{"compound": "RbCdYBr₅Cl", "space_group": "P1", "system": "+2% uniaxial strain along [001], other dimensions held", "method": "r2SCAN+D3(BJ)", "⟨ε∞⟩": 2.828, "long-wavelength index of refraction (isotropic average)": 1.682}
{"compound": "Rb₂LiAlF₆", "space_group": "P3̄m1", "system": "-3% biaxial strain in the (11-20) plane", "method": "HSE06+BSE", "binding energy of the lowest zero-momentum exciton [eV]": 1.639, "RI at 589 nm (incl. excitons)": 1.466}
{"compound": "SrMg₄Sc", "space_group": "F4̄3m", "system": "+2.4% uniaxial strain along [110], other dimensions held", "method": "hybrid DFT (HSE06)", "lowest zone-centre optic mode frequency (negative when imaginary) [1/cm]": 107.0}
{"compound": "Ba₂CdSeO₆", "space_group": "Fm3̄m", "method": "GW (G₀W₀@r2SCAN)", "calculated smallest direct gap [eV]": 1.826}
{"compound": "ordered Mg₀.₈Cd₀.₂Te", "space_group": "I4̄m2", "method": "PET-OMAD-S (machine-learned potential)", "remark": "without LO-TO splitting", "top zone-centre optical mode [1/cm]": 275}
{"compound": "RuNiMgGa", "space_group": "F4̄3m", "method": "HISS", "calculated band gap [eV]": 0.0}
{"compound": "Ta₂WO₈", "space_group": "Cm", "system": "+1.5% biaxial strain in the (001) plane", "method": "DFT (r2SCAN)", "remark": "without LO-TO splitting", "top zone-centre optical mode [1/cm]": 941}
{"compound": "Sc4InN5", "space_group": "Immm", "method": "DFT-PBEsol", "hole effective mass (harmonic mean over directions) [m_e]": 0.465, "Voigt–Reuss–Hill shear modulus [GPa]": 142.3, "Young's modulus (Voigt–Reuss–Hill average) [GPa]": 346.8, "ν_VRH": 0.219, "vL (polycrystal) [km/s]": 8.638, "polycrystalline shear wave velocity [km/s]": 5.183}
{"compound": "ZrHf₂Ru", "space_group": "P4mm", "system": "on the lattice of ZrTa2Ru", "method": "hybrid DFT (HSE06)", "calculated band gap [eV]": 0.0}
{"compound": "Ga₈N₅P₃", "space_group": "P3m1", "method": "PET-OMat-S (machine-learned potential)", "bulk modulus [GPa]": 110}
{"compound": "In₄BiSb₂Se", "space_group": "I4̄2m", "system": "+2% biaxial strain in the (100) plane", "method": "PET-OMAD-S (machine-learned potential)", "volume per atom [A^3/atom]": 35}
{"compound": "ZrTa₂Al₄", "space_group": "I4/mmm", "method": "DFT (r2SCAN)", "remark": "doubtful", "intrinsic resistivity at 300 K [μΩ·cm]": 36}
{"compound": "Fe2Co3Ge", "space_group": "P-3m1", "system": "-2% uniaxial strain along [0001]", "method": "DFT (LDA)", "magnetization M [μB/atom]": 1.7}
{"compound": "ordered Mg₀.₅Zn₀.₅O", "space_group": "P3m1", "method": "DFT (LDA)", "volume per atom [A^3/atom]": 12}
{"compound": "MgZnS2", "space_group": "I41/amd", "method": "B3PW91", "calculated band gap [eV]": 2.3}
{"compound": "MgTiNi₄", "space_group": "F4̄3m", "method": "vdW-DF-C09", "volume per atom [A^3/atom]": 12}